| compound | symmetry | system | theory | mean separation of the defect's phosphorus atom from 3 neighbouring nitrogen atoms [angstrom] | carbon–phosphorus bond distance in the defect center [angstrom] |
|---|---|---|---|---|---|
| β-silicon nitride | P63/m | carbon on the nitrogen site complexed with phosphorus on the silicon site (C_N–P_Si), Cs geometry, charge q = +1 | RPBE at r²SCAN's lattice | 1.670 | 1.738 |